Calculated properties

HSE06 (partly with r2SCAN force constants) + T-matrix and Boltzmann transport predicts that interstitial Cu in zinc-blende InP (F-43m) (charge +1, no free-carrier scattering, 1e20 defects/cm³) (remark: the same calculation in r2SCAN missed its lab check on dopants that give free carriers; the defect's scattering is probably a little low; rough, as it relaxed to another structure than r2SCAN's; that move may be an artifact of one k-point) has a lattice contribution to the thermal conductivity at 200 K of 40.1 W/(m·K), a lattice contribution to the thermal conductivity at 400 K of 21.7 W/(m·K) and a lattice contribution to the thermal conductivity at 600 K of 14.9 W/(m·K).

PBEsol (partly with r2SCAN force constants) + T-matrix and Boltzmann transport predicts that a platinum atom occupying a gallium lattice site (Pt_{Ga}) in IGZO (ZnInGaO₄) (#160) (1×10²⁰ cm⁻³ of off-center platinum in the -1 charge state, ordered host model, no scattering by free electrons or holes, mean over crystal directions) (remark: the same calculation in r2SCAN missed its lab check on dopants that give free carriers; the defect's scattering is probably a little low; the real, disordered material conducts heat much less well) has a lattice contribution to the thermal conductivity at 200 K of 24.5 W/(m·K), a lattice contribution to the thermal conductivity at 400 K of 12.1 W/(m·K) and a lattice contribution to the thermal conductivity at 600 K of 8.22 W/(m·K).

HSE06 (partly with r2SCAN force constants) + T-matrix and Boltzmann transport gives a lead atom occupying a zinc lattice site (Pb_{Zn}) in zinc monoxide (ZnO) (isotropic average, with 1e20 neutral defects per cm³) (remark: the same calculation in r2SCAN missed its lab check) a lattice contribution to the thermal conductivity at 200 K of 36.9 W/(m·K), a lattice contribution to the thermal conductivity at 400 K of 21.1 W/(m·K) and a lattice contribution to the thermal conductivity at 600 K of 14.5 W/(m·K).